Calculated properties

- monolayer of MoS2, then modified (added F: 2.9 per nm²), recoil ejection of F from the surface, kick along the outward normal to the F atom, which has 1 F-Mo bond to the surface and is outermost, 1.40 nm² cell at 0 K, one trajectory after a recoil of 5.591 eV: r2SCAN molecular dynamics force pulling the F atom back toward the surface at 7.44 fs 3.35 eV/Å, force pulling the F atom back toward the surface at 16.35 fs 2.66 eV/Å, force pulling the F atom back toward the surface at 27.52 fs 1.46 eV/Å, force pulling the F atom back toward the surface at 41.04 fs 0.59 eV/Å, force pulling the F atom back toward the surface at 56.3 fs 0.29 eV/Å
- clean amorphous InGaZnO4 after addition of HF at 1.7 nm⁻², recoil ejection of F from the surface, one trajectory with 6.48 eV imparted along the outward normal to F lying 0.36 Å below the uppermost atom and held to the surface by 1 F-Ga bond, 1.16 nm² surface cell at 0 K: r2SCAN molecular dynamics (remark: a learned potential made the glass) force pulling the F atom back toward the surface at 6.85 fs 3.09 eV/Å, force pulling the F atom back toward the surface at 14.69 fs 2.66 eV/Å, force pulling the F atom back toward the surface at 23.61 fs 2.00 eV/Å, force pulling the F atom back toward the surface at 34.11 fs 1.11 eV/Å, force pulling the F atom back toward the surface at 46.11 fs 0.66 eV/Å, force pulling the F atom back toward the surface at 59.61 fs 0.37 eV/Å